{"formula": "ordered Zr₀.₅Ti₀.₅Si", "sg": "Pmc2₁", "case": "neutral Zr-on-Ti antisite, 32-atom cell", "xc": "DFT (r2SCAN)", "density of states within about 0.4 eV of the Fermi energy [states/eV per atom]": 0.334}
{"formula": "MgZnBiSbN4", "sg": "I-4m2", "xc": "revPBE", "density of states within about 0.4 eV of the Fermi energy [states/eV per atom]": 0.204}
{"formula": "WNbS₂Se₂", "sg": "P3m1", "xc": "PBE+D3(BJ)", "density of states within about 0.4 eV of the Fermi energy [states/eV per atom]": 0.385}
{"formula": "Zr3PtS4Te4", "sg": "Pm", "case": "Br substituting for S (site 1 of 4), 1 in 8", "xc": "DFT (r2SCAN)", "density of states within about 0.4 eV of the Fermi energy [states/eV per atom]": 0.215}
{"formula": "ordered NiGe₀.₂₅Si₀.₇₅", "sg": "Pm", "case": "Ge-site Pb, 1 in 4", "xc": "DFT-LDA", "density of states within about 0.4 eV of the Fermi energy [states/eV per atom]": 0.281}
{"formula": "Ru4PdNi3Si4", "sg": "Pm", "xc": "SCAN", "density of states within about 0.4 eV of the Fermi energy [states/eV per atom]": 0.664}
{"formula": "EuGe2-type CaSi₂", "case": "neutral vacancy on the Si sublattice, 27-atom cell", "xc": "DFT (r2SCAN)", "density of states within about 0.4 eV of the Fermi energy [states/eV per atom]": 0.268}
{"formula": "ZrVP", "sg": "Pnma", "case": "neutral vanadium-on-P antisite, 24-atom cell", "xc": "DFT (PBEsol)", "density of states within about 0.4 eV of the Fermi energy [states/eV per atom]": 0.637}
{"formula": "Fe₅Pt₃Ni₄", "sg": "Pm", "xc": "DFT (r2SCAN)", "density of states within about 0.4 eV of the Fermi energy [states/eV per atom]": 0.692, "spin polarisation near the Fermi level [%]": -57.37, "maximum spin magnetic moment on a single atom [μB]": 3.143}
{"formula": "In₂NSb", "sg": "P4̄m2", "case": "N-site S, 1 in 8", "xc": "DFT (r2SCAN)", "density of states within about 0.4 eV of the Fermi energy [states/eV per atom]": 0.320}
{"formula": "IrRh₄Al₅", "sg": "P4/m", "xc": "DFT (r2SCAN)", "remark": "doubtful", "density of states within about 0.4 eV of the Fermi energy [states/eV per atom]": 0.258}
{"formula": "ZnIn₃Se₃S", "sg": "Pm3̄m", "xc": "DFT-LDA", "density of states within about 0.4 eV of the Fermi energy [states/eV per atom]": 0.316, "ω_max(Γ) of the simulation cell [1/cm]": 192.8}
{"formula": "AuBe5-type ZrNi₅", "xc": "DFT (PBE)", "remark": "doubtful", "density of states within about 0.4 eV of the Fermi energy [states/eV per atom]": 1.135, "spin polarisation near the Fermi level [%]": -19.45}
{"formula": "α-Al", "case": "substitutional Zn dopant, 1 in 27", "xc": "WC", "density of states within about 0.4 eV of the Fermi energy [states/eV per atom]": 0.371}
{"formula": "C15 ZrFe₂", "sg": "Fd3̄m", "case": "Fe-site Cu, 1 in 16", "xc": "DFT (PBE)", "density of states within about 0.4 eV of the Fermi energy [states/eV per atom]": 0.902, "spin polarisation near the Fermi level [%]": -17.02, "total magnetization of the cell [μB]": 21.1, "maximum spin magnetic moment on a single atom [μB]": 1.743}
{"formula": "Rh₃Cu₂Pd", "sg": "P6̄2m", "xc": "DFT (PBE)", "density of states within about 0.4 eV of the Fermi energy [states/eV per atom]": 1.438, "spin polarisation near the Fermi level [%]": -15.29, "maximum spin magnetic moment on a single atom [μB]": 0.431, "excess enthalpy over a mechanical mixture of P6̄m2 RhCu and P6̄m2 RhPd [meV atom⁻¹]": -8.341}
{"formula": "Ge₃C", "sg": "C2/m", "case": "Ge-site Sb (4-fold site), 16.7% Sb", "xc": "DFT (r2SCAN)", "density of states within about 0.4 eV of the Fermi energy [states/eV per atom]": 0.144}
{"formula": "CuBiOTe", "sg": "P4/nmm", "case": "Pb substituting for Cu, 1 in 8", "xc": "DFT (PBE)", "density of states within about 0.4 eV of the Fermi energy [states/eV per atom]": 0.175}
{"formula": "BaSi2", "sg": "I41/amd", "xc": "DFT (r2SCAN)", "density of states within about 0.4 eV of the Fermi energy [states/eV per atom]": 0.294}
{"formula": "ZrSnTe4", "sg": "P2/m", "case": "neutral Sn interstitial, 24-atom cell", "xc": "DFT-LDA", "density of states within about 0.4 eV of the Fermi energy [states/eV per atom]": 0.458}
{"formula": "ordered Sn₀.₄Si₀.₆", "sg": "R3m", "case": "neutral vacancy on the Si sublattice (site 6 of 6), 30-atom cell", "xc": "AM05", "density of states within about 0.4 eV of the Fermi energy [states/eV per atom]": 0.198}
{"formula": "Li3Pb", "sg": "Fm-3m", "case": "neutral Pb vacancy, 32-atom cell", "xc": "PW91", "density of states within about 0.4 eV of the Fermi energy [states/eV per atom]": 0.325}
{"formula": "HfZrN2", "sg": "P-3m1", "xc": "DFT-LDA", "density of states within about 0.4 eV of the Fermi energy [states/eV per atom]": 0.320}
{"formula": "TaNbMoP₃", "sg": "P3m1", "case": "neutral O interstitial, under +1% of biaxial strain in the (0001) plane, 24-atom cell", "xc": "DFT (PBEsol)", "density of states within about 0.4 eV of the Fermi energy [states/eV per atom]": 0.384}